Simulation summary

Crystal  System  Theory  Remark  Result
amorphous phase of In-Ga-Zn-O with 2:1:1 cation stoichiometry  Zn atom (bonded to 4 O; 3.69 Å from the defect) at an O vacancy holding one H (charge +1; as H on metal; the missing O was bonded to 2 In and 1 Ga; nearest metals In at 2.1 Å, In at 2.1 Å, Ga at 2.8 Å, Zn at 3.7 Å and Ga at 3.9 Å)  HSE06 on r²SCAN geometries  such values missed their lab check; a learned potential made the glass; includes a lasting rearrangement of the glass  zinc-67 quadrupolar coupling C_Q 22.7 MHz
InGaZnO4 in the amorphous phase  Zn atom (bonded to 5 O; to 4 O without the defect; 2.71 Å from the defect) at interstitial H (charge +1; as a hydroxyl; nearest metals Zn at 2.2 Å, Zn at 2.4 Å, Zn at 2.7 Å, In at 2.7 Å and In at 2.9 Å)  HSE06 on r²SCAN geometries  such values missed their lab check; a learned potential made the glass  zinc-67 quadrupolar coupling C_Q -13.4 MHz
a-InZnO (In:Zn = 2:1)  Zn atom (bonded to 4 O; 3.96 Å from the defect) at an O vacancy (charge +2; the missing O was bonded to 1 In and 3 Zn; nearest metals Zn at 2.0 Å, Zn at 2.0 Å, Zn at 2.3 Å, In at 2.7 Å and In at 3.3 Å)  DFT-r2SCAN  such values missed their lab check; a learned potential made the glass  zinc-67 quadrupolar coupling C_Q -22.1 MHz; asymmetry ηQ of the quadrupole coupling tensor 0.33
amorphous phase of In-Ga-Zn-O with 1:3:6 cation stoichiometry  Zn atom (bonded to 4 O; 2.52 Å from the defect) at an O vacancy holding one H (charge -1; as H on metal; the missing O was bonded to 1 Ga and 3 Zn; nearest metals Ga at 1.7 Å, Zn at 2.0 Å, Zn at 2.7 Å, Zn at 3.1 Å and Zn at 3.2 Å)  LAK on r²SCAN geometries  such values missed their lab check; a learned potential made the glass; it may ionize in a larger cell; metals trap two of the electrons, and in HSE06 such forms are almost never as stable as charge +1  zinc-67 quadrupolar coupling C_Q 22.8 MHz
amorphous In-Ga-Zn oxide (In:Ga:Zn = 1:1:4)  Zn atom (bonded to 4 O at 1.95 to 1.99 Å), defect-free, quenched sample 2  r²SCAN with semicore states  such values missed their lab check; a learned potential made the glass; the sign means little, as η is near 1  zinc-67 quadrupolar coupling C_Q 10.8 MHz
amorphous phase of In-Ga-Zn-O with 1:2:1 cation stoichiometry  Zn atom (bonded to 5 O; 3.97 Å from the defect) at interstitial H (charge -1; as a hydroxyl; nearest metals Ga at 2.5 Å, Ga at 2.6 Å, Ga at 2.6 Å, Ga at 2.6 Å and In at 2.6 Å)  LAK on r²SCAN geometries  such values missed their lab check; a learned potential made the glass; metals trap two of the electrons, and in HSE06 such forms are almost never as stable as charge +1  zinc-67 quadrupolar coupling C_Q 22.0 MHz
amorphous In-Zn oxide (In:Zn = 1:5)  Zn atom (bonded to 4 O at 1.90 to 2.02 Å), defect-free, quenched sample 2  DFT-r2SCAN  such values missed their lab check; a learned potential made the glass  zinc-67 quadrupolar coupling C_Q 19.5 MHz; asymmetry ηQ of the quadrupole coupling tensor 0.49
amorphous phase of In-Ga-Zn-O with 1:3:2 cation stoichiometry  Zn atom (bonded to 4 O; 2.45 Å from the defect) at interstitial H (charge +1; as a hydroxyl; nearest metals Ga at 2.4 Å, Zn at 2.5 Å, Ga at 2.9 Å, In at 3.0 Å and In at 3.0 Å)  DFT-r2SCAN  such values missed their lab check; a learned potential made the glass; the sign means little, as η is near 1  zinc-67 quadrupolar coupling C_Q -10.2 MHz; asymmetry ηQ of the quadrupole coupling tensor 0.96
a-InZnO (In:Zn = 1:2)  Zn atom (bonded to 5 O; 3.65 Å from the defect) at an O vacancy holding one H (charge +1; as H on metal; the missing O was bonded to 2 In and 2 Zn; nearest metals Zn at 1.9 Å, In at 2.1 Å, In at 2.3 Å, Zn at 2.9 Å and Zn at 3.5 Å)  LAK on r²SCAN geometries  such values missed their lab check; a learned potential made the glass  zinc-67 quadrupolar coupling C_Q -17.0 MHz
amorphous phase of In-Ga-Zn-O with 3:1:2 cation stoichiometry  Zn atom (bonded to 4 O; 3.16 Å from the defect) at interstitial H (charge +1; as a hydroxyl; nearest metals Zn at 2.4 Å, In at 2.5 Å, Ga at 2.6 Å, Ga at 2.9 Å and In at 2.9 Å)  DFT-r2SCAN  such values missed their lab check; a learned potential made the glass; includes a lasting rearrangement of the glass  zinc-67 quadrupolar coupling C_Q -20.2 MHz; asymmetry ηQ of the quadrupole coupling tensor 0.74
amorphous In-Zn oxide (In:Zn = 1:3)  Zn atom (bonded to 4 O at 1.89 to 2.11 Å), defect-free, quenched sample 2  HSE06 on r²SCAN geometries  such values missed their lab check; a learned potential made the glass  zinc-67 quadrupolar coupling C_Q 28.1 MHz
a-GaZnO (Ga:Zn = 1:5)  Zn atom (bonded to 4 O; 2.73 Å from the defect) at interstitial H (charge +1; as a hydroxyl; nearest metals Zn at 2.3 Å, Zn at 2.4 Å, Zn at 2.5 Å, Zn at 2.7 Å and Zn at 3.0 Å)  LAK on r²SCAN geometries  such values missed their lab check; a learned potential made the glass  zinc-67 quadrupolar coupling C_Q 18.0 MHz
amorphous phase of In-Ga-Zn-O with 2:1:2 cation stoichiometry  Zn atom (bonded to 5 O; 3.01 Å from the defect) at an O vacancy (charge 0; the missing O was bonded to 2 Ga and 1 Zn; nearest metals Ga at 1.4 Å, Ga at 1.7 Å, Zn at 2.0 Å, Zn at 3.0 Å and In at 3.2 Å)  HSE06 on r²SCAN geometries  such values missed their lab check; a learned potential made the glass  zinc-67 quadrupolar coupling C_Q -11.6 MHz
amorphous In-Ga-Zn oxide (In:Ga:Zn = 5:1:6)  Zn atom (neighbours O at 1.95, 2.03, 2.03 and 2.06 Å; nearest metal In at 2.97 Å; 3.75 Å from the defect) at an O vacancy (charge +2; the missing O was bonded to 4 In; nearest metals In at 1.8 Å, In at 2.2 Å, In at 2.2 Å, In at 2.8 Å and In at 3.6 Å)  LAK on r²SCAN geometries  such values missed their lab check; a learned potential made the glass; includes a lasting rearrangement of the glass  zinc-67 quadrupolar coupling C_Q -15.8 MHz; asymmetry ηQ of the quadrupole coupling tensor 0.84
amorphous In-Ga-Zn oxide (In:Ga:Zn = 1:4:1)  Zn atom (bonded to 4 O; to 5 O without the defect; 3.24 Å from the defect) at interstitial H (charge -1; as H on metal; nearest metals Ga at 1.6 Å, Ga at 2.9 Å, Ga at 3.1 Å, In at 3.2 Å and In at 3.2 Å)  LAK on r²SCAN geometries  such values missed their lab check; a learned potential made the glass; usually not the lowest form at this charge; includes a lasting rearrangement of the glass  zinc-67 quadrupolar coupling C_Q 16.9 MHz
amorphous phase of In-Ga-Zn-O with 10:1:1 cation stoichiometry  Zn atom (bonded to 5 O at 1.94 to 2.32 Å), no defects, quench #1  LAK on r²SCAN geometries  such values missed their lab check; a learned potential made the glass  zinc-67 quadrupolar coupling C_Q -17.5 MHz
amorphous In-Ga-Zn oxide (In:Ga:Zn = 4:2:3)  Zn atom (bonded to 4 O at 1.92 to 2.15 Å), defect-free, quenched sample 4  DFT-r2SCAN  such values missed their lab check; a learned potential made the glass  zinc-67 quadrupolar coupling C_Q -26.7 MHz; asymmetry ηQ of the quadrupole coupling tensor 0.76
amorphous phase of In-Ga-Zn-O with 2:1:3 cation stoichiometry  Zn atom (bonded to 4 O; 3.64 Å from the defect) at an O vacancy (charge +2; the missing O was bonded to 1 In and 2 Zn; nearest metals Zn at 2.2 Å, Zn at 2.3 Å, In at 2.4 Å, Zn at 3.1 Å and In at 3.1 Å)  LAK on r²SCAN geometries  such values missed their lab check; a learned potential made the glass  zinc-67 quadrupolar coupling C_Q 20.4 MHz
a-GaZnO (Ga:Zn = 1:1)  Zn atom (bonded to 4 O; 3.24 Å from the defect) at an O vacancy holding one H (charge -1; as H on metal; the missing O was bonded to 1 Ga and 3 Zn; nearest metals Ga at 1.5 Å, Zn at 1.7 Å, Zn at 1.8 Å, Zn at 2.0 Å and Ga at 3.3 Å)  DFT-r2SCAN  such values missed their lab check; a learned potential made the glass; metals trap two of the electrons, and in HSE06 such forms are almost never as stable as charge +1  zinc-67 quadrupolar coupling C_Q -31.3 MHz; asymmetry ηQ of the quadrupole coupling tensor 0.79
amorphous phase of In-Ga-Zn-O with 1:1:2 cation stoichiometry  Zn atom (bonded to 4 O at 1.91 to 2.09 Å), no defects, quench #2  LAK on r²SCAN geometries  such values missed their lab check; a learned potential made the glass; the sign means little, as η is near 1  zinc-67 quadrupolar coupling C_Q 29.0 MHz
a-GaZnO (Ga:Zn = 1:2)  Zn atom (bonded to 4 O at 1.94 to 2.02 Å) (the 2nd highest in coupling of 3 such), no defects, quench #2  HSE06 on r²SCAN geometries  such values missed their lab check; a learned potential made the glass  zinc-67 quadrupolar coupling C_Q -6.1 MHz
amorphous phase of In-Ga-Zn-O with 5:1:3 cation stoichiometry  Zn atom (bonded to 4 O; to 5 O without the defect; 2.54 Å from the defect) at an O vacancy holding two H (charge 0; as two H on metals; the missing O was bonded to 3 In and 1 Zn; nearest metals In at 2.0 Å, In at 2.5 Å, Zn at 2.5 Å, In at 2.7 Å and In at 2.8 Å)  LAK on r²SCAN geometries  such values missed their lab check; a learned potential made the glass; includes a lasting rearrangement of the glass  zinc-67 quadrupolar coupling C_Q 42.9 MHz